## fluorite-type cobalt disilicide (Fm-3m), (111) face, 9.2 Å thick film
vdW-DF-cx results
remark: doubtful: it includes the strain energy of another functional's geometry
surface energy σ: 1.90 J/m²

## Hf3SiO8 (R-3)
MACE-MPA-0 (machine-learned potential) results
remark: doubtful
E_f: -3.32 eV atom⁻¹

## Si3Ge3N8 (C2)
PET-OMat-S+D3(BJ) (machine-learned potential) results
VRH shear modulus G: 126.9 GPa
E_Hill: 320.1 GPa
highest zone-center phonon frequency of the computed cell: 914.7 cm-1
E_mix (ref. Ge3N4 and Si3N4, both I-43d): 1.499 meV/atom

## wurtzite GeC (P63mc), (10-10) surface, 14.0 Å film, hydrogen-capped
HSE06@PBE results
conduction band minimum below the vacuum level: 1.42 eV